Calculated properties

Y2CoAgO6 (R-3); PET-OMat-S (machine-learned potential); G_VRH: 24.69 GPa; Young's modulus E in the Hill approximation: 68.46 GPa; second-order elastic constant C11: 189.9 GPa; second-order elastic constant C12: 129.2 GPa; second-order elastic constant C13: 45.41 GPa; second-order elastic constant C33: 133.3 GPa